Computed values

Compound & Symmetry & Case & Functional & Remark & Result \\
\hline
Mo(110)-(2×1)-O surface, 0.5 ML O in threefold hollows & - & band of the antisymmetric N-H stretch of NH2 bonded to Mo and N (one mode per cell) at the reacting site after the step N2H4 → NHNH2* + H* (N2H4 dissociates at a bond to H), cell area 1.1 nm² & r2SCAN+rVV10 & the product may have lower forms & bond length averaged over the stretching bonds 1.022 Å; longitudinal Cartesian force constant between the bonded atoms 38.2 eV/Å² \\
non-crystalline SiO$_2$ with 4.1 F atoms per square nanometre & - & etch step (*O)SiF3 + Cl(g) → *O• + SiClF3(g) (Cl• breaking the last Si-O back bond, from the Si side; once the site has reacted with 1 HF), initial bond lengths at one Si site: Si–F 1.56, 1.56, 1.57 Å, Si–O 1.60 Å, cell area 1.45 nm² & transition-state theory on ωB97M-V//r2SCAN+rVV10 with a CCSD(T) cluster correction & this method missed its lab check on barriers; one patch of a glass that a learned potential made; one site of one small amorphous model; semilocal DFT tends to lower or remove radicals' barriers; the products lie above the transition state; the surface is metastable, as it has a lower form & base-10 logarithm of the forward rate constant in s⁻¹ at 25 °C, with the adsorbed state as the initial state -14.6; base-10 logarithm of the forward rate constant in s⁻¹ at 250 °C, with the adsorbed state as the initial state -3.2 \\
clean β-Si$_3$N$_4$(0001) slab & - & F atom (in F2S; bonded to S; F-S 1.57 Å) of reacted SF6 (split into F2S (on N) and 4 × F (on Si)), adsorbate coverage of 0.67 per nm² & HSE06 ΔSCF on r2SCAN+rVV10 geometries & not checked against measurements; the surface is metastable, as it has a lower form; other products may be lower & F 1s XPS chemical shift referenced to the F atom bonded to S in the free SF$_6$ molecule -2.07 eV \\
O/Al(110) at a coverage of 6.7 atoms/nm² & - & recoil ejection of Al from the surface, one trajectory following a 8.683 eV push of Al directly away from the surface along its normal, 7 Al-Al and 4 Al-O bonds holding it, 1.75 Å beneath the uppermost atom, 0.90 nm² cell at 0 K & r2SCAN molecular dynamics & - & attractive force drawing Al back to the surface after 67.09 fs 1.03 eV/Å; attractive force drawing Al back to the surface after 84.18 fs 0.45 eV/Å; attractive force drawing Al back to the surface after 99.18 fs 0.27 eV/Å \\
elementary step Al(CH$_3$)I* → AlI* + CH$_3$* over Al/Cu-terminated η2-CuAl(001) with lattice axes ordered b < c < a & - & - & r2SCAN+rVV10//rev-vdW-DF2 & the same calculation in rev-vdW-DF2 missed its lab check & forward activation barrier from the adsorbed reactant 0.78 eV \\
hexagonal NbN & P$\bar{6}$m2, #187 & Zn impurity, chemical potentials bounded by the elemental phases or spontaneous vacancy formation, competing compounds not considered & DFT-r2SCAN & this method missed its lab check & equilibrium activation energy Q for diffusion via Nb vacancies in the Nb-rich limit, measured from its lowest-energy site 5.45 eV; equilibrium activation energy Q for diffusion via N vacancies in the Nb-rich limit, measured from its lowest-energy site 6.43 eV; equilibrium activation energy Q for diffusion via Nb vacancies in the N-rich limit, measured from its lowest-energy site 2.79 eV; equilibrium activation energy Q for diffusion via N vacancies in the N-rich limit, measured from its lowest-energy site 14.40 eV \\
aqueous reaction in which the HO$_2$⁻ anion oxidizes the silicon–germanium bond of the SiGe model cluster Si(OH)F$_2$-GeH$_3$ & - & reactants plus 3 explicit H2O, etchant conc. 1 M, multistep oxidative route & PBE0-D3(BJ)/SMD//B3LYP-D4 & this method missed its lab check; no saddle was found, so a constrained structure stands in for it & G$_{rel}$ of the 1st TS (forming Si–O bond, 25 °C, zero at separated reactants) 12.2 kJ mol⁻¹ \\
initially bare Cu(100), after adsorbing 15.8 F per nm² & - & removal of one surface atom as CuF(g), 1.01 nm² cell & rev-vdW-DF2//r2SCAN+rVV10 & not checked against measurements; a rebuilt layer, which a real surface needn't reach; an upper bound & lowest-energy removal cost among the sites examined, any ligands taken off the surface 2.63 eV \\
monoclinic ZrO2 & P21/c & Sc on Zr's site next to a vacancy of O, charge 0, spin 1/2, on the O site with 3 Zr at a mean 2.09 Å, about C1 symmetry, nucleus: Zr with 7 O at 2.06 to 2.27 Å, 3.4 Å from the atom with the most spin & DFT-HSE06 & hardly checked against measurements for such a metal; the orbital term is left out, and may be large; the isotropic part lacks core polarization & ⁹¹Zr anisotropic hyperfine coupling constant b (A∥ = a + 2b) -0.42 MHz \\
tetragonal SrTiO$_3$(001) with SrO termination, initially bare, after exchange of 5.0 O/nm², each for 2 Cl & - & 1.21 nm² surface cell & HSE06//r2SCAN+rVV10 & a rebuilt layer, which a real surface needn't reach & vacuum level shift relative to the unmodified surface, referenced to the electrostatic potential deep in the slab 3.49 eV \\
tetragonal NbAl$_3$ & I4/mmm, #139 & vacancy-assisted Pt migration, Al-substitutional, in a pair with V_Al, rich limits at Δμ$_i$ = 0 or zero vacancy formation energy, whichever is reached first, without other compounds & DFT-r2SCAN & this method missed its lab check; diffusion in real samples may be far faster & diffusion activation energy at the equilibrium vacancy concentration under Nb-rich conditions 4.15 eV; diffusion activation energy at the equilibrium vacancy concentration under Al-rich conditions 4.79 eV \\
the reaction IrCp(CO)2* → IrCp(CO)* + CO* on Ir(111) precovered with 7.4 O per nm² & - & 1.61 nm² cell & RPBE//rev-vdW-DF2 & - & forward activation barrier from the adsorbed reactant 0.03 eV; TS energy vs. gas-phase reactant -0.23 eV \\
5-fold site on the CrF$_3$(01$\bar{1}$2) surface & - & reaction Cr(acac)* + F* + Sn(acac)2(g) → Cr(acac)2* + SnF(acac)(g) at a top Cr atom (originally bonded to 5 F), 1.27 nm² surface cell & r2SCAN+rVV10 & not checked against measurements; a state may be metastable; crowded by its periodic images & energy of reaction for ligand uptake -0.74 eV \\
amorphous Ga-Zn oxide (Ga:Zn = 2:1) & - & Zn atom (bonded to 4 O and 1 H; to 4 O without the defect; 1.87 Å from the defect) at an O vacancy with one H 2.5 Å away (charge -1; as H on metal; the missing O was bonded to 2 Ga and 2 Zn; the metals nearest to the vacant site are Zn at 1.6 Å, Ga at 2.1 Å, Ga at 2.2 Å, Zn at 2.4 Å and Ga at 3.6 Å) & DFT-r2SCAN & not checked against measurements; a learned potential made the glass; metals trap two of the electrons; without the cell's charged background, about 0.2 eV higher per unit of positive charge; with the core hole its sign may differ & Zn 1s BE shift (initial state only) vs. mean Zn BE of the defect-free film -0.49 eV; change in the atom's initial-state Zn 1s binding energy on introducing the defect -0.22 eV \\
rutile GeO$_2$ & - & Al$_\text{Ge}$–Al$_\text{Ge}$ complex, lowest-energy configuration for each charge state & DD-r2SCAN & not checked against measurements & relaxation volume in charge state -1 with the Fermi level at the valence band maximum 0.4 Å³; relaxation volume in charge state -1 with the Fermi level at the conduction band minimum -7.9 Å³ \\
pristine W(110) & - & surface W atom (bonded to 10 W, and to P of the adsorbate; 0.1 Å above the adsorbate-free surface's top heavy atom) beside intact adsorbed PH3, adsorbate coverage of 0.88 per nm² & RPBE ΔSCF on r2SCAN+rVV10 geometries & its lab check passed, but had no case like this; at best metastable, as a reacted form is lower & W 4f7/2 binding energy (referenced to the Fermi level, calibrated to one measured line) 31.01 eV; E$_B$(W 4f7/2) − E$_B$(substrate W 4f7/2) -0.38 eV \\
bare (10$\bar{1}$0)-oriented AlN surface & - & ordered monolayer of the thiol C6HF5S (R-SH → RS* + H*, R = pentafluorophenyl, H* on a surface anion), 2-molecule cell, 4.32 molecules/nm² & BEEF-vdW on rev-vdW-DF2 geometries & this kind of calculation missed its lab check; such changes were mostly too negative & work function shift ΔΦ on coating (vacuum-level step, excluding band bending) 1.19 eV \\
amorphous 2:3:1 indium-gallium-zinc oxide & - & In atom (bonded to 6 O; 3.65 Å from the defect) at an O vacancy holding one H (charge -1; as H on metal; the missing O was bonded to 1 In and 2 Ga; nearest metals Ga at 1.7 Å, In at 1.8 Å, Ga at 2.1 Å, Ga at 3.0 Å and Ga at 3.5 Å) & HSE06 on r2SCAN geometries & such values missed their lab check, which had only other elements; a learned potential made the glass; the structure isn't a minimum in HSE06; metals trap two of the electrons, and in HSE06 such forms are almost never as stable as charge +1; includes a lasting rearrangement of the glass & ¹¹⁵In quadrupolar coupling constant C_Q 214 MHz \\
Al(CH$_3$CH(CH$_3$)O)(CH$_3$)$_2$ + HBr → Al(CH$_3$CH(CH$_3$)O)(CH$_3$)Br + CH$_4$ (gas phase) & - & - & transition-state theory with Eckart tunneling on CCSD(T)//ωB97X-D3(BJ) & the same calculation in ωB97M-V missed its lab check on rates; its basis overbinds saddles with such heavy atoms, so the barrier is probably too low & log₁₀ of the second-order rate constant (cm³ molecule⁻¹ s⁻¹) in the infinite-pressure limit at 100 °C -15.8; log₁₀ of the second-order rate constant (cm³ molecule⁻¹ s⁻¹) in the infinite-pressure limit at 200 °C -15.4; log₁₀ of the second-order rate constant (cm³ molecule⁻¹ s⁻¹) in the infinite-pressure limit at 300 °C -15.0; log₁₀ of the second-order rate constant (cm³ molecule⁻¹ s⁻¹) in the infinite-pressure limit at 400 °C -14.8 \\
zinc-blende GaP & - & Si$_\text{Ga}$–Si$_\text{Ga}$ complex, lowest-energy configuration for each charge state & DFT-HSE06 & not checked against measurements & hydrostatic strain-induced shift in formation energy for charge state q = 0 at ΔV/V = -1.5% -55 meV; hydrostatic strain-induced shift in formation energy for charge state q = 0 at ΔV/V = +1.5% 48 meV; ΔE$_f$ at -2% biaxial strain in the (001) plane, lowest-energy defect orientation, q = 0 -172 meV; change in defect formation energy at -1% strain under uniaxial stress along [110] for charge state 0, most favorable orientation -44 meV; change in defect formation energy at +1% strain under uniaxial stress along [110] for charge state 0, most favorable orientation -21 meV \\
amorphous In-Zn oxide (In:Zn = 1:2) & - & O atom (neighbours Zn at 1.96 Å (which has 4 O), Zn at 2.09 Å (4 O), Zn at 2.10 Å (4 O), In at 2.21 Å (5 O); 3.03 Å from the defect) at an O vacancy (charge +2; the missing O was bonded to 4 Zn; nearest metals Zn at 2.0 Å, Zn at 2.4 Å, Zn at 2.8 Å, Zn at 2.8 Å and Zn at 3.1 Å) & DFT-r2SCAN & such values missed their lab check; a learned potential made the glass; includes a lasting rearrangement of the glass & ¹⁷O quadrupolar coupling constant C_Q 2.89 MHz; EFG tensor asymmetry 0.40 \\
ZrF$_4$ + BCl$_3$ → ZrClF$_3$ + BCl$_2$F (gas-phase ligand exchange) & - & - & PW6B95-D3(BJ)//ωB97X-D3(BJ) & not checked against measurements & relative enthalpy ΔH of the singlet TS in step 2 of 2 at 298 K (separated reactants as zero) -37.8 kJ mol⁻¹ \\
4H-SiC & P63mc & Mo on Si's site, 4H polytype, charge -1, spin 3/2, on the quasi-cubic site of Si, about Cs symmetry, nucleus: C with 3 Si at 1.85 Å and 1 Mo at 2.09 Å, 2.09 Å from the atom with the most spin & r2SCAN on HSE06 geometries & - & local spin population from Voronoi analysis 0.063 electrons \\
bare wurtzite ZnO(10-10) & - & ordered monolayer of the thiol C11H24OS (R-SH → RS* + H*, R = 11-hydroxyundecyl, H* on a surface anion), 2.98 molecules per nm², 1 per cell & r2SCAN+rVV10 on rev-vdW-DF2 geometries & not checked against measurements & ΔE$_{rxn}$ per molecule (vs uncoated surface + gas, negative if favourable) -2.99 eV \\